## Zr2Al3 (Fdd2, #43), W_Zr, 1 in every 12 substituted
HSE12s results
density of states within about 0.4 eV of the Fermi energy: 0.346 states/eV per atom